compound, space group, system, method, work function [eV]
RhPtGe2(010) slab, #31, slab thickness = 5.5 Å, optPBE-vdW, 4.89
MgRh2Si(110) slab, #225, slab thickness = 10.5 Å, r2SCAN+D3(BJ), 4.37
ScInN2(100) slab, #51, slab thickness = 11.3 Å, DFT-PBEsol, 3.90
Zr5Ga3, I4/mcm, "(101) surface, 4.8 Å film", DFT-HSE06, 3.59
Cr3N(11-20) slab, #182, slab thickness = 11.5 Å, DFT (LDA), 3.43
FeCu2Al4(101) slab, #139, slab thickness = 7.6 Å, WC, 4.39
V2RhPd2(110) slab, #139, slab thickness = 3.8 Å, r2SCAN+SOC, 4.69
PdAu2Sn2Sb2(110) slab, #12, slab thickness = 11.9 Å, r2SCAN+SOC, 4.52
YIr2O6, -, "thin (11-20)-oriented layer, approximately 10 Å thick, indexed in the ordered unit cell, with S on the outermost O sites", DFT-r2SCAN, 5.71
MgSc2Au2(100) slab, #127, slab thickness = 19.1 Å, r2SCAN+D3(BJ), 3.58
Sc3NiZn2(110) slab, #123, slab thickness = 9.1 Å, HISS, 3.75
Zr2RuZn, P4/mmm, "(110) surface, 11.5 Å film", HISS, 4.26
Co2PtNi4(100) slab, #44, slab thickness = 5.1 Å, DFT-r2SCAN, 4.59
RuCo2Ni, P-6m2, "(11-20) surface, 6.4 Å film", DFT-r2SCAN, 4.39
ScNb2B6, P6/mmm, "(10-10) surface, 13.9 Å film", DFT-PBEsol, 4.92
Zr6ZnSb2(10-10) slab, #189, slab thickness = 19.8 Å, BEEF-vdW, 3.84
Pd4AgO8(110) slab, #12, slab thickness = 5.2 Å, r2SCAN+rVV10, 6.27
U2Ir2Sn(100) slab, #127, slab thickness = 11.4 Å, DFT-PBEsol, 3.29
scandium monotelluride(11-20) slab, #194, slab thickness = 4.1 Å, DFT-PBEsol, 3.90
LaNiRuGe2, I-4m2, "(100) surface, 6.1 Å film", DFT-HSE06, 3.72
Ba3Zn4Ge2, C2/m, "(110) surface, 4.1 Å film", DFT-PBEsol, 1.87
Pd5In2Ge, Pbam, "(100) surface, 14.0 Å film", v2-sregTM, 4.42
YZrN2, R-3m, "(11-20) surface, 13.2 Å film", DFT-r2SCAN, 2.26
PtAg5(110) slab, #123, slab thickness = 6.0 Å, DFT-PBEsol, 4.68